First-principles data

Crystal & Space group & System & Functional & Remark & Result \\
\hline
trigonal TaSi$_{2}$ & P3$_{2}$12 & - & DFT-HSE06 & - & density of states N(E) averaged over approximately E$_{F}$ ± 0.4 eV 0.247 states/eV per atom \\
orthorhombic HfCrP & Pnma & - & DFT (LDA) & - & density of states N(E) averaged over approximately E$_{F}$ ± 0.4 eV 0.935 states/eV per atom; spin polarization P close to the Fermi level 23.24 %; largest on-site spin moment 0.729 μ_B \\
Mo6IrCu & Pm-3 & neutral Mo vacancy, 32-atom cell & HISS & - & density of states N(E) averaged over approximately E$_{F}$ ± 0.4 eV 0.711 states/eV per atom \\
monoclinic Sr$_{3}$Ag$_{11}$ & C2/m & Y atom occupying a Sr lattice site ($\mathrm{Y_{Sr}}$) (16-fold site), on 1 of 6 sublattice sites & optB86b-vdW & - & density of states N(E) averaged over approximately E$_{F}$ ± 0.4 eV 0.371 states/eV per atom \\
HfCu4Al & F-43m & - & OFR2 & - & density of states N(E) averaged over approximately E$_{F}$ ± 0.4 eV 0.442 states/eV per atom \\
trigonal TiSe$_{2}$ & P$\bar{3}$c1 & - & rev-vdW-DF2 & - & density of states N(E) averaged over approximately E$_{F}$ ± 0.4 eV 0.367 states/eV per atom \\
tetragonal Fe$_{3}$Co$_{2}$Pd & P4/mmm & - & DFT-r2SCAN & - & density of states N(E) averaged over approximately E$_{F}$ ± 0.4 eV 0.512 states/eV per atom; spin polarization P close to the Fermi level -53.63 %; largest on-site spin moment 3.105 μ_B \\
hexagonal Nb$_{5}$Si$_{3}$ & - & Bi atom occupying a Si lattice site ($\mathrm{Bi_{Si}}$), on 1 of 12 sublattice sites & HSE12s & doubtful: the average over energy may be far from the value at the Fermi level itself, and can even change the other way & density of states N(E) averaged over approximately E$_{F}$ ± 0.4 eV 0.454 states/eV per atom \\
CsCl-type VRu & - & Pb atom occupying a Ru lattice site ($\mathrm{Pb_{Ru}}$), on 1 of 16 sublattice sites & DFT (LDA) & - & density of states N(E) averaged over approximately E$_{F}$ ± 0.4 eV 1.576 states/eV per atom \\
orthorhombic Ti$_{3}$CrN$_{4}$ & Pmmm & neutral Cr-on-Ti antisite defect ($\mathrm{Cr_{Ti}}$) (site 1 of 2), 32-atom simulation cell & DFT-PBEsol & - & density of states N(E) averaged over approximately E$_{F}$ ± 0.4 eV 0.461 states/eV per atom; spin polarization P close to the Fermi level 5.25 %; net magnetic moment of the simulation cell (spin only) 9.636 μ_B; largest on-site spin moment 1.925 μ_B \\
purple plague (AuAl2) & Fm-3m & Ga substituting for Al, 1 in 16 & TM & - & density of states N(E) averaged over approximately E$_{F}$ ± 0.4 eV 0.292 states/eV per atom \\
1T-NbS$_{2}$ & P$\bar{3}$m1 & As atom occupying a S lattice site ($\mathrm{As_{S}}$), on 1 of 18 sublattice sites & r²SCAN+D3(BJ) & - & density of states N(E) averaged over approximately E$_{F}$ ± 0.4 eV 0.514 states/eV per atom \\
Heusler LiRhGa$_{2}$ & - & - & DFT-r2SCAN & - & density of states N(E) averaged over approximately E$_{F}$ ± 0.4 eV 0.360 states/eV per atom \\
monoclinic PdIn & C2/m & Pb atom occupying an In lattice site ($\mathrm{Pb_{In}}$) (next to 5 In and 6 Pd), on 1 of 15 sublattice sites & DFT (LDA) & - & density of states N(E) averaged over approximately E$_{F}$ ± 0.4 eV 0.376 states/eV per atom \\
MgAg6Al & P-6m2 & neutral N interstitial, 24-atom cell & r²SCAN+rVV10 & - & density of states N(E) averaged over approximately E$_{F}$ ± 0.4 eV 0.264 states/eV per atom \\
orthorhombic Au$_{7}$CuIn$_{2}$Sb$_{2}$ & Fmmm & Ag atom occupying an Au lattice site ($\mathrm{Ag_{Au}}$) (6-fold site), on 1 of 14 sublattice sites & DFT-r2SCAN & - & density of states N(E) averaged over approximately E$_{F}$ ± 0.4 eV 0.380 states/eV per atom \\
tetragonal SnGe & P$\bar{4}$m2 & - & DFT (LDA) & - & density of states N(E) averaged over approximately E$_{F}$ ± 0.4 eV 0.101 states/eV per atom \\
orthorhombic FeB & Cmcm & As atom occupying a Fe lattice site ($\mathrm{As_{Fe}}$), on 1 of 12 sublattice sites & DFT-r2SCAN & - & density of states N(E) averaged over approximately E$_{F}$ ± 0.4 eV 0.535 states/eV per atom; spin polarization P close to the Fermi level -36.83 %; net magnetic moment of the simulation cell (spin only) 19.57 μ_B; largest on-site spin moment 2.149 μ_B \\
triclinic Hf$_{3}$Ta$_{4}$C$_{7}$ & P$\bar{1}$ & W atom occupying a Hf lattice site ($\mathrm{W_{Hf}}$) (site 2 of 2), on 1 of 6 sublattice sites & DFT-HSE06 & - & density of states N(E) averaged over approximately E$_{F}$ ± 0.4 eV 0.239 states/eV per atom \\
trigonal La$_{6}$CoTe$_{2}$ & P31m & Sr atom occupying a La lattice site ($\mathrm{Sr_{La}}$) (13-fold site), on 1 of 18 sublattice sites & DFT-PBEsol & - & density of states N(E) averaged over approximately E$_{F}$ ± 0.4 eV 1.033 states/eV per atom \\
cubic MgCu$_{4}$Bi & F$\bar{4}$3m & - & DFT-r2SCAN & - & density of states N(E) averaged over approximately E$_{F}$ ± 0.4 eV 0.294 states/eV per atom \\
tetragonal Rh$_{2}$ZnIn$_{5}$ & P4$_{2}$/m & neutral Rh vacancy ($\mathrm{V_{Rh}}$), 32-atom simulation cell & DFT-PBEsol & - & density of states N(E) averaged over approximately E$_{F}$ ± 0.4 eV 0.314 states/eV per atom \\
triclinic Zr$_{3}$Ta$_{4}$C$_{7}$ & P1 & - & DFT (LDA) & - & density of states N(E) averaged over approximately E$_{F}$ ± 0.4 eV 0.279 states/eV per atom \\
PdPt3Ge2 & Pmc21 & - & r²SCAN+SOC & - & density of states N(E) averaged over approximately E$_{F}$ ± 0.4 eV 0.202 states/eV per atom \\
HfRuRhIn & F-43m & neutral Hf vacancy, 32-atom cell & DFT-PBEsol & - & density of states N(E) averaged over approximately E$_{F}$ ± 0.4 eV 0.435 states/eV per atom \\
tetragonal NbPd$_{9}$Ag$_{2}$ & P4/mmm & Au atom occupying a Pd lattice site ($\mathrm{Au_{Pd}}$) (site 1 of 4), on 1 of 18 sublattice sites & r²SCAN+SOC & - & density of states N(E) averaged over approximately E$_{F}$ ± 0.4 eV 0.741 states/eV per atom \\
Rh5Ge7 & I4mm & Pb substituting for Ge (site 1 of 3), 1 in 21 & DFT-PBEsol & - & density of states N(E) averaged over approximately E$_{F}$ ± 0.4 eV 0.408 states/eV per atom \\
NbWTe4 & P-3m1 & neutral Te monovacancy (site 4 of 4), 48 atoms/cell & DFT-HSE06 & doubtful: the cells may differ in a second way, such as a distortion that only some of them made, so their differences needn't come from the stated change & density of states N(E) averaged over approximately E$_{F}$ ± 0.4 eV 0.237 states/eV per atom \\
Ti4MoC5 & R-3m & Si substituting for C (site 1 of 3), 1 in 20 & DFT-r2SCAN & - & density of states N(E) averaged over approximately E$_{F}$ ± 0.4 eV 0.265 states/eV per atom \\
monoclinic Hf$_{5}$AlSn$_{2}$ & C2/c & neutral Al vacancy ($\mathrm{V_{Al}}$), 32-atom simulation cell & MS-PBEl & - & density of states N(E) averaged over approximately E$_{F}$ ± 0.4 eV 0.935 states/eV per atom \\
monoclinic Hf$_{3}$TiTa$_{4}$Cr$_{4}$ & P2/m & - & DFT-r2SCAN & - & density of states N(E) averaged over approximately E$_{F}$ ± 0.4 eV 0.944 states/eV per atom; mixing energy relative to TiTaCr and HfTaCr in the Imma structure 6.006 meV/atom \\
Nb2Pd9Sb & P4/mmm & - & DFT-PBEsol & - & density of states N(E) averaged over approximately E$_{F}$ ± 0.4 eV 0.717 states/eV per atom \\